First-principles data

Formula; System; Theory; Remark; Result
a-SiO2 (4.1 OH/nm²); "reaction O-[C5H15N2Si]* + MoCl5 → O-MoCl4* + [C5H15N2Si]Cl at a full inhibitor layer of tris(dimethylamino)(methyl)silane (bound by SiMe(NMe2)3 + H* → SiC5H15N2* + C2H7N; 1.4 per nm²), 1.45 nm² cell"; r2SCAN+rVV10; "one patch of a glass that a learned potential made; the slab has a lower form"; "Bader partial charge on the reacting O atom in the transition-state structure -1.52 e; Bader partial charge on the reacting Si atom in the transition-state structure 3.05 e; Bader partial charge on the reacting Mo atom in the transition-state structure 2.01 e; Bader partial charge on the reacting Cl atom in the transition-state structure -0.68 e"
amorphous Al2O3 with 7.2 OH per nm²; "reaction O-H* + WF6 → O-WF5* + HF at a full inhibitor layer of acetic acid (bound by AcOH + OH* → C2H3O2* + H2O; 5.4 per nm²), 1.11 nm² cell"; r2SCAN+rVV10; "an unconfirmed saddle; one patch of a glass that a learned potential made; the reference layer relaxed to a lower form; the slab has a lower form"; "Bader partial charge on the reacting O atom in the transition-state structure -1.27 e; Bader partial charge on the reacting H atom in the transition-state structure 0.70 e; Bader partial charge on the reacting W atom in the transition-state structure 3.39 e; Bader partial charge on the reacting F atom in the transition-state structure -0.71 e"